1. TaTi2Nb3Pt2 (C2): r2SCAN optical reflectance for 589 nm light 67.17 %, real refractive index (589 nm) 3.708, Im(ñ) at 589 nm 4.798, real refractive index (193 nm) 1.570, Im(ñ) at 193 nm 2.583
2. Al1 Cu4 Ga1 Y1 (I-4m2, no. 119): mBEEF optical reflectance for 589 nm light 55.48 %, real refractive index (193 nm) 1.039, Im(ñ) at 193 nm 1.976
3. IrPb4 (P4/nbm): LAK optical reflectance for 589 nm light 55.61 %, real refractive index (589 nm) 2.866, Im(ñ) at 589 nm 3.299, real refractive index (193 nm) 0.770, Im(ñ) at 193 nm 1.999
4. Al2 Ru1 (I4/mmm, no. 139), Pd(Al) center, 1 in every 18 substituted: r2SCAN optical reflectance for 589 nm light 41.39 %, real refractive index (589 nm) 4.084, Im(ñ) at 589 nm 1.423, real refractive index (193 nm) 2.228, Im(ñ) at 193 nm 2.357
5. C (Fd-3m), Ni substituting for C, 1 in 54: mBJ optical reflectance for 589 nm light 16.08 %, real refractive index (589 nm) 2.339, Im(ñ) at 589 nm 0.005, real refractive index (193 nm) 2.557, Im(ñ) at 193 nm 0.116
6. AuB (Fmmm): MVS optical reflectance for 589 nm light 39.80 %, real refractive index (589 nm) 1.243, Im(ñ) at 589 nm 1.797, real refractive index (193 nm) 1.616, Im(ñ) at 193 nm 1.827
7. Na2 O6 Te1 Zr1 (R-3, no. 148), substitutional vanadium impurity at the Zr site, 1 in every 4 substituted: r2SCAN optical reflectance for 589 nm light 12.93 %, real refractive index (589 nm) 2.115, Im(ñ) at 589 nm 0.110, real refractive index (193 nm) 2.134, Im(ñ) at 193 nm 1.034
8. Ag6 Al1 In1 (P4/mmm, no. 123): TPSS optical reflectance for 589 nm light 78.38 %, Im(ñ) at 589 nm 3.962, real refractive index (193 nm) 1.043, Im(ñ) at 193 nm 1.485
9. C1 Cr3 N1 (Cmcm, no. 63): PBEsol optical reflectance for 589 nm light 62.31 %, real refractive index (589 nm) 2.766, Im(ñ) at 589 nm 3.895, real refractive index (193 nm) 1.890, Im(ñ) at 193 nm 2.602
10. Pd1 Pt2 Sc3 Sn3 (P-62m, no. 189): MS2 optical reflectance for 589 nm light 54.00 %, real refractive index (589 nm) 4.078, Im(ñ) at 589 nm 3.110, real refractive index (193 nm) 1.505, Im(ñ) at 193 nm 2.321
11. Co10 Cu1 Ni1 (Cm, no. 8): PBEsol (remark: doubtful: it relaxed to a cell whose proportions differ from the given one's by over 8%) optical reflectance for 589 nm light 71.90 %, real refractive index (589 nm) 3.060, Im(ñ) at 589 nm 5.204, real refractive index (193 nm) 1.476, Im(ñ) at 193 nm 2.142
12. Ru1 Ta3 (P4/mmm, no. 123): PBEsol optical reflectance for 589 nm light 55.02 %, real refractive index (589 nm) 3.165, real refractive index (193 nm) 1.454
13. Ba1 Co1 O8 S1 Se1 (Cm, no. 8): TM optical reflectance for 589 nm light 9.569 %, real refractive index (589 nm) 1.896, Im(ñ) at 589 nm 0.000, real refractive index (193 nm) 1.943, Im(ñ) at 193 nm 0.568
14. HfZr2Pt3Al3 (Amm2): PBEsol (remark: doubtful: the cells may differ in a second way, such as a distortion that only some of them made, so their differences needn't come from the stated change) optical reflectance for 589 nm light 54.71 %, real refractive index (589 nm) 3.499, Im(ñ) at 589 nm 3.265, real refractive index (193 nm) 1.603, Im(ñ) at 193 nm 2.222
15. rutile stannic oxide, Ge(O) center, Ge doping level: 12.5%: PBEsol optical reflectance for 589 nm light 21.58 %, real refractive index (589 nm) 2.371, Im(ñ) at 589 nm 0.854, real refractive index (193 nm) 1.948, Im(ñ) at 193 nm 1.205
16. cadmium selenide (P42/mnm, no. 136): AM05 (remark: doubtful: the k-mesh, or the interpolation on it, may be too coarse) optical reflectance for 589 nm light 23.20 %, real refractive index (589 nm) 2.803, Im(ñ) at 589 nm 0.369 [expt.: CdSe (phase not stated): refractive index 2.45 (over 1-8 um)]
17. S4 Sn1 Zn2 (P-42m, no. 111): SOGGA11 optical reflectance for 589 nm light 19.48 %, real refractive index (589 nm) 2.573, Im(ñ) at 589 nm 0.123, real refractive index (193 nm) 2.101, Im(ñ) at 193 nm 1.195
18. Al1 As2 Ga1 In6 N6 (Cm, no. 8): rev-vdW-DF2 optical reflectance for 589 nm light 27.84 %, real refractive index (589 nm) 3.131, Im(ñ) at 589 nm 0.541, real refractive index (193 nm) 1.873, Im(ñ) at 193 nm 1.773
19. WMoSiGe3 (Amm2): revTPSS optical reflectance for 589 nm light 56.93 %, real refractive index (589 nm) 5.993, Im(ñ) at 589 nm 2.599, real refractive index (193 nm) 2.289, Im(ñ) at 193 nm 4.055
20. MgYGaS4 (Imma), neutral Mg-on-Ga antisite, 28-atom cell: r2SCAN optical reflectance for 589 nm light 16.08 %, real refractive index (589 nm) 2.337, Im(ñ) at 589 nm 0.051, real refractive index (193 nm) 2.598, Im(ñ) at 193 nm 1.351
21. Ba1 In4 O8 Sr1 (Pm, no. 6): G0W0+BSE optical reflectance for 589 nm light 11.31 %, real refractive index (589 nm) 2.014
22. MnP-type vanadium monosulfide: r2SCAN optical reflectance for 589 nm light 52.45 %, real refractive index (589 nm) 3.212, real refractive index (193 nm) 2.306, Im(ñ) at 193 nm 1.779
23. cubic perovskite BaNbO3 (Pm-3m): r2SCAN optical reflectance for 589 nm light 36.15 %, real refractive index (589 nm) 0.292, Im(ñ) at 589 nm 0.402, real refractive index (193 nm) 1.211, Im(ñ) at 193 nm 0.916
24. GaAl3P4 (Pmm2), neutral Ga vacancy, under -0.75% of biaxial strain in the (100) plane ({110} on the underlying cubic axes), 32-atom cell: PBEsol (remark: doubtful: the moment doesn't fit the electron count, so bands are partly filled on this k-mesh) optical reflectance for 589 nm light 22.95 %, real refractive index (589 nm) 2.834, Im(ñ) at 589 nm 0.114, real refractive index (193 nm) 1.211, Im(ñ) at 193 nm 2.638
25. hexagonal-diamond germanium (P63/mmc, no. 194), Be(Ge) center, Be doping level: 25%: rev-vdW-DF2 optical reflectance for 589 nm light 24.72 %, real refractive index (589 nm) 2.260, Im(ñ) at 589 nm 1.175, real refractive index (193 nm) 1.022, Im(ñ) at 193 nm 2.373
26. Cd1 Cu6 La4 Sn8 Zn1 (I-42m, no. 121): PBEsol optical reflectance for 589 nm light 57.22 %, real refractive index (589 nm) 3.236, Im(ñ) at 589 nm 3.509, real refractive index (193 nm) 0.995, Im(ñ) at 193 nm 2.314
27. Re1 S2 Se2 W1 (Cm, no. 8): r2SCAN+rVV10 optical reflectance for 589 nm light 32.55 %, real refractive index (589 nm) 3.516, Im(ñ) at 589 nm 0.678, real refractive index (193 nm) 1.989, Im(ñ) at 193 nm 2.321
28. CaIrO3 (Cmcm): r2SCAN (remark: doubtful: two programs disagree under PBEsol) optical reflectance for 589 nm light 19.30 %, Im(ñ) at 193 nm 1.428
29. In2 Rh3 Ti1 (Cmmm, no. 65): PBEsol optical reflectance for 589 nm light 52.37 %, real refractive index (589 nm) 4.279, Im(ñ) at 589 nm 2.840, real refractive index (193 nm) 1.508, Im(ñ) at 193 nm 2.158
30. Co1 Mn1 (Pm-3m, no. 221): PBEsol optical reflectance for 589 nm light 60.83 %, real refractive index (589 nm) 4.157, Im(ñ) at 589 nm 3.981, real refractive index (193 nm) 0.868, Im(ñ) at 193 nm 1.829
31. Mo1 S1 Se7 W2 Zr1 (Pm, no. 6): r2SCAN+D3(BJ) optical reflectance for 589 nm light 35.98 %, real refractive index (589 nm) 3.864, real refractive index (193 nm) 1.868, Im(ñ) at 193 nm 2.234
32. corundum-type V2O3 (R-3c): TM optical reflectance for 589 nm light 14.89 %, real refractive index (589 nm) 1.992, Im(ñ) at 589 nm 0.640, real refractive index (193 nm) 2.524, Im(ñ) at 193 nm 1.178